DFT results

## MgPbSnSe3 (P3m1, #156), (11-20) slab, 6.2 Å thin film
HSE06 hybrid DFT results
ionization energy: 4.9 eV

## CaGaI3 (C2/m, #12), (110) slab, 19.4 Å thin film
r2SCAN meta-GGA results
ionization energy: 6.1 eV